Simulation summary

Calculations on Na3WO3F3 in R3 with SOGGA11 yield a mean electronic relative permittivity of 2.261, a long-wavelength refractive index (mean over directions) of 1.504 and a birefringence (extraordinary less ordinary index) of -0.071.
Calculations on WYN3 in R3c, #161 (uniaxial ε_[11-20] = -3%, ε_⊥ = 0) with DD-PBE0+SOC yield a calculated smallest direct gap of 2.011 eV.
With PBEsol+SOC, we obtain for RbNaSe in P4/nmm, #129 a hole mass (harmonic mean over directions) of 1.453 m_e.
Calculations on ScAcTeO6 in P312, #149 (uniaxial strain ε = +2% along [0001]) with PBEsol yield a volume of 14.8 Å³/atom.